DFT-r2SCAN run on (010)-oriented Hg₃Zn₂SeTe₄ surface (Cm), 4.5 Å thick layer (remark: doubtful: it includes the strain energy of another functional's geometry) finished: surface energy γ = 0.17 J/m2